First-principles data

r²SCAN gives an O atom (bonded to 2 In, 1 Ga and 1 Zn; 3.03 Å from the defect) at interstitial H (charge +1; as a hydroxyl; nearest metals Zn at 2.4 Å, Zn at 2.5 Å, In at 2.6 Å, Ga at 2.6 Å and Ga at 2.8 Å) in amorphous In-Ga-Zn oxide (In:Ga:Zn = 4:1:1) (remark: not checked against measurements; a learned potential made the glass; without the cell's charged background, about 0.2 eV higher per unit of positive charge; with the core hole its sign may differ) an initial-state O 1s core-level binding energy shift relative to the O average in the defect-free film of 0.31 eV and an initial-state ΔBE(O 1s) vs. the same atom without the defect of 0.13 eV. PBE0-D3(BJ)//ωB97X-D3(BJ) gives gaseous CoEt(CO)4 (name: tetracarbonyl(ethyl)cobalt) (remark: not checked against measurements) a vertical detachment energy (VDE) of the structurally rearranged anion of 2.37 eV. PBEsol on HSE06 geometries predicts that the Zr_Al-H_i associate in α-Al2O3 (charge -2, spin 1, about C3 symmetry, nucleus: Zr with 1 H at 1.78 Å and 6 O at 2.15 to 2.26 Å, part of the defect and with the most spin) (remark: not checked against measurements; not a gapped ground state in this method) has an e²qQ/h (⁹¹Zr) of 8.88 MHz. r²SCAN on HSE06 geometries gives the Sc_Hf-Li_i associate in baddeleyite-type HfO2 (charge +1, spin 1/2, about C1 symmetry, nucleus: Hf with 7 O at 2.03 to 2.27 Å, 2.27 Å from the atom with the most spin) a net spin within the atom's Voronoi cell of -0.010 electrons. ωB97M-V/SMD//B3LYP-D4 predicts that the aqueous cleavage of the Si-C bond of SiF3-CH2CH2SiH3 (a cluster model of SiC or SiCO) by HF2⁻ (3 further explicit waters, etchant at 1 mol/L, associative path) (remark: this method missed its lab check; B3LYP-D4 and ωB97M-V disagree, so the saddle may be misplaced) has a Gibbs free energy barrier at 25 °C (largest rise from the reactants or any preceding minimum) of 104.9 kJ/mol, a log₁₀(k_TST/s⁻¹) per bond (25 °C, [etchant] = 1 M) of -5.6 and a dilute-limit log k at 25 °C (k = second-order Eyring rate constant per bond in M⁻¹ s⁻¹) of -5.6. r²SCAN+rVV10//rev-vdW-DF2 gives the elementary step Zn(C2H5)2* → Zn(C2H5)* + C2H5* on Ru(0001) at an Cl precoverage of 5.9 nm⁻² (1.02 nm² cell) (remark: the same calculation in rev-vdW-DF2 missed its lab check on clean surfaces' barriers; no saddle was found on the path; the clean surface's value is doubtful) an E_max(covered) − E_max(clean) along the proposed path, each referenced to the gas of 0.27 eV. RPBE at r²SCAN's lattice gives Sn on C's site next to interstitial C in C (Fd-3m) (charge -1, Cs symmetry, local vibrational mode: the 3rd highest of 5 found about its light atoms, mostly of atoms other than the defect's C) (remark: the defect has a further local mode, which wasn't calculated) a ν_harm of 1497 cm-1. r²SCAN gives a Zn atom (bonded to 4 O; 2.42 Å from the defect) at interstitial H (charge -1; as a hydroxyl; nearest metals Zn at 2.2 Å, Zn at 2.3 Å, Zn at 2.4 Å, Zn at 2.4 Å and Zn at 2.5 Å) in amorphous ternary oxide containing indium and zinc in a mole ratio of 1 to 5 (remark: not checked against measurements; a learned potential made the glass; metals trap two of the electrons, and in HSE06 such forms are almost never as stable as charge +1; includes a lasting rearrangement of the glass; without the cell's charged background, about 0.2 eV higher per unit of positive charge; with the core hole its sign may differ) an initial-state Zn 1s core-level binding energy shift relative to the Zn average in the defect-free film of 0.16 eV and an initial-state ΔBE(Zn 1s) vs. the same atom without the defect of 0.04 eV.